DFT results

According to RPA@PBEsol, TaFe2Pt (P4/mmm) (remark: doubtful: it includes the strain energy of another functional's geometry) has a formation energy of -0.3 eV/atom.

According to DFT-r2SCAN, InS (Pnnm) has a hole mass (harmonic mean over directions) of 0.558 m_e and a median energy of the optical transitions of 4.628 eV.